Computed values

gaseous IrO2Br (name: bromodioxoiridium) was studied in ωB97M-V without VV10//ωB97X-D3(BJ) (remark: not checked against measurements), where its isotropic static electronic polarizability equals 9.38 Å^3. Within ωB97M-V without VV10//ωB97X-D3(BJ), gaseous BF(OH)2 (name: fluorodihydroxyborane) (remark: not checked against measurements) is found to have an isotropic static electronic polarizability of 3.57 Å^3. Within ωB97M-V without VV10//ωB97X-D3(BJ), gaseous In(CF3)2 (name: bis(trifluoromethyl)indium) (remark: not checked against measurements) is found to have an isotropic static electronic polarizability of 11.3 Å^3. Within ωB97M-V without VV10//ωB97X-D3(BJ), gaseous GeF2Cl (name: chlorodifluorogermyl radical) (remark: not checked against measurements) is found to have an isotropic static electronic polarizability of 6.63 Å^3. Within ωB97M-V without VV10//ωB97X-D3(BJ), gaseous IrMeCl3 (name: trichloro(methyl)iridium) (remark: not checked against measurements) is found to have an isotropic static electronic polarizability of 15.2 Å^3. gaseous RuF2Cl2 (name: dichlorodifluororuthenium) was studied in ωB97M-V without VV10//ωB97X-D3(BJ) (remark: not checked against measurements; a ground state's spin is unsure), where its isotropic static electronic polarizability equals 10.3 Å^3. gaseous AlMe(iPr) (name: isopropyl(methyl)aluminium) was studied in ωB97M-V without VV10//ωB97X-D3(BJ) (remark: not checked against measurements), where its isotropic static electronic polarizability equals 14.3 Å^3. Within ωB97M-V without VV10//ωB97X-D3(BJ), gaseous AlMe2(NSi2H6) (name: (disilylamido)dimethylaluminium) (remark: not checked against measurements) is found to have an isotropic static electronic polarizability of 16.3 Å^3. Within ωB97M-V without VV10//ωB97X-D3(BJ), gaseous ZrCp2Me2 (name: bis(cyclopentadienyl)dimethylzirconium) (remark: not checked against measurements) is found to have an isotropic static electronic polarizability of 25.0 Å^3. gaseous SiF(NH3) (name: amminefluorosilicon) was studied in ωB97M-V without VV10//ωB97X-D3(BJ) (remark: not checked against measurements), where its isotropic static electronic polarizability equals 8.59 Å^3. Within ωB97M-V without VV10//ωB97X-D3(BJ), gaseous Si(nPr)(OMe)3 (name: trimethoxy(propyl)silane) (remark: not checked against measurements) is found to have an isotropic static electronic polarizability of 16.4 Å^3. gaseous InH (name: indium monohydride) was studied in ωB97M-V without VV10//ωB97X-D3(BJ) (remark: not checked against measurements), where its isotropic static electronic polarizability equals 7.65 Å^3. gaseous Ta(OMe)3 (name: trimethoxotantalum) was studied in ωB97M-V without VV10//ωB97X-D3(BJ) (remark: not checked against measurements), where its isotropic static electronic polarizability equals 17.2 Å^3. gaseous GaMe2(OEt) (name: ethoxodimethylgallium) was studied in ωB97M-V without VV10//ωB97X-D3(BJ) (remark: not checked against measurements), where its isotropic static electronic polarizability equals 12.5 Å^3. gaseous RhF2(OH) (name: difluoro(hydroxo)rhodium) was studied in ωB97M-V without VV10//ωB97X-D3(BJ) (remark: not checked against measurements), where its isotropic static electronic polarizability equals 6.14 Å^3. gaseous InMe(vinyl) (name: methyl(vinyl)indium) was studied in ωB97M-V without VV10//ωB97X-D3(BJ) (remark: not checked against measurements), where its isotropic static electronic polarizability equals 13.0 Å^3. gaseous ScCl3(C2H4) (name: trichloro(ethylene)scandium) was studied in ωB97M-V without VV10//ωB97X-D3(BJ) (remark: not checked against measurements), where its isotropic static electronic polarizability equals 14.9 Å^3. Within ωB97M-V without VV10//ωB97X-D3(BJ), gaseous B(NH2) (name: amidoboron) (remark: not checked against measurements) is found to have an isotropic static electronic polarizability of 4.76 Å^3. gaseous SiMe2(CF3) (name: dimethyl(trifluoromethyl)silicon) was studied in ωB97M-V without VV10//ωB97X-D3(BJ) (remark: not checked against measurements), where its isotropic static electronic polarizability equals 10.6 Å^3. Within ωB97M-V without VV10//ωB97X-D3(BJ), gaseous Si2H6 (name: disilane) (remark: not checked against measurements) is found to have an isotropic static electronic polarizability of 9.16 Å^3. gaseous HfH(iPr)3 (name: hydridotriisopropylhafnium) was studied in ωB97M-V without VV10//ωB97X-D3(BJ) (remark: not checked against measurements), where its isotropic static electronic polarizability equals 23.7 Å^3. gaseous SiMe3(iPr) (name: isopropyltrimethylsilane) was studied in ωB97M-V without VV10//ωB97X-D3(BJ) (remark: not checked against measurements), where its isotropic static electronic polarizability equals 15.2 Å^3. gaseous GaMeI (name: iodo(methyl)gallium) was studied in ωB97M-V without VV10//ωB97X-D3(BJ) (remark: not checked against measurements), where its isotropic static electronic polarizability equals 13.0 Å^3. gaseous SiMe2(NMe2) (name: (dimethylamido)dimethylsilicon) was studied in ωB97M-V without VV10//ωB97X-D3(BJ) (remark: not checked against measurements), where its isotropic static electronic polarizability equals 14.5 Å^3.